- MoAl (Fd-3m), (110) surface, 8.7 Å film: LDA (remark: doubtful: it includes the strain energy of another functional's geometry) specific surface energy 2.44 J/m²
- monoclinic Pb2PdCl6 (001) surface (#14), 16.1 Å slab: PBEsol specific surface energy 0.16 J/m²
- hexagonal HfTiPd4Al2 (11-20) surface (#187), 10.6 Å slab: r2SCAN+D3(BJ) specific surface energy 2.25 J/m²
- monoclinic Sr2Pd2In3 (001) surface (#12), 13.9 Å slab: r2SCAN+D3(BJ)-ATM specific surface energy 1.03 J/m²
- orthorhombic SrPdNiGa5 (010) surface (#44), 7.1 Å slab: HSE12s (remark: doubtful: it includes the strain energy of another functional's geometry) specific surface energy 1.13 J/m²
- hexagonal YIrBi (10-10) surface (#189), 19.7 Å slab: PET-OMat-S (machine-learned potential) specific surface energy 0.90 J/m²
- trigonal CsSrSbBr6 (11-20) surface (#149), 11.4 Å slab: PET-MAD-S 1.6 (machine-learned potential) specific surface energy 0.16 J/m²
- Tl2Cu2SnSe4 (Fmm2), (110) surface, 16.0 Å film: PBEsol specific surface energy 0.18 J/m²